r2SCAN+rVV10 on rescaled r2SCAN geometries gives Br bound to the Ti vacancy in tetragonal AlN2Ti in I41/amd (nearest neighbours of Br: 6 N, 3 Ti, 1 Al, one Al displaced from its lattice site to an Ti site) (remark: not checked against measurements; the small cell strains the interstitial, raising its energy; the lone vacancy reconstructs, with one Al atom moved from its own site to a site of Ti) an E_b of interstitial Br to the vacancy (no ZPE, E_b > 0 for attraction) of 2.34 eV and an E_b(Br–vacancy) for interstitial Br (positive = bound, incl. r²SCAN ZPE) of 2.34 eV.

r2SCAN+rVV10 on rescaled r2SCAN geometries gives Br bound to the Ni vacancy in cubic Ni3Si in Pm-3m (Br coordination: 11 Ni + 1 Si, one Si atom shifted from Si site to Ni site) (remark: not checked against measurements; the small cell strains the interstitial, raising its energy) an E_b of interstitial Br to the vacancy (no ZPE, E_b > 0 for attraction) of 4.74 eV and an E_b(Br–vacancy) for interstitial Br (positive = bound, incl. r²SCAN ZPE) of 4.74 eV.